First-principles data

[DFT-r2SCAN] Zr2Co17 [P6_3/mmc, no. 194]: bulk modulus B = 190 GPa
[DFT-r2SCAN] CaZn10Al2 [Fmmm, no. 69]: formation energy = -0.14 eV/atom
[DFT-HSE06] MgIn2O4 [Imma]: computed minimum direct energy gap = 2.97 eV
[DFT-r2SCAN] Ta2NbC2 [C2/c, no. 15]: density ρ = 12.27 g/cc, formation energy with respect to competing phases = 52 meV per atom, E_coh = 8.17 eV/atom, DOS(EF) = 0.33 per eV per atom